Formula; System; Method; Density [g/cm³]; Mean distance to the nearest neighbour [Å]; Shortest distance from Ir to its first shell of neighbours [Å]; Longest distance from Ir to its first shell of neighbours [Å]; Strain normal to the (001) plane [%]; lab value
A15 Nb₃Ir; (001) in-plane biaxial strain of +2.4%; r²SCAN; 11.08; 2.667; 2.862; 2.946; -1.303; unstrained Nb3Ir (Pm-3n): density 11.52 g/cm³